α-quartz SiO₂(0001) with a bare, siloxane-reconstructed surface, etch step (*O)SiF3 + HCl(g) → *OH + SiClF3(g) (HCl breaking the last Si-O back bond; once the site has reacted with 3 HF), 1.44 nm² cell
functional: r2SCAN+rVV10
Si-Cl distance at the transition state (a bond that the reaction forms): 2.38 Å
O-H distance at the transition state (a bond that the reaction forms): 1.17 Å
chlorine–hydrogen separation in the transition state for the bond that breaks: 1.62 Å
silicon–oxygen separation in the transition state for the bond that breaks: 1.75 Å
lower bound for the imaginary wavenumber at the transition state: 589 cm⁻¹

adsorbate-free Co(0001), reaction SiH2Cl* → SiH2* + Cl* (further dissociation; following SiH2Cl2 → SiH2Cl* + Cl*; the grafted Si is bonded to three Co of the surface), 0.84 nm² cell
functional: r2SCAN+rVV10
transition-state interatomic distance of the Si–Cl bond broken in the reaction: 2.35 Å
lower bound on ν‡ (imaginary mode, absolute value): 84 cm⁻¹